Simulation summary

Crystal, Functional, Remark, Average nearest-neighbor bond length [Å], Formation energy [eV/atom]
amorphous Si54B25Ca21 oxynitride with 11% N, r²SCAN+rVV10, a learned potential made the glass, 1.813, -2.72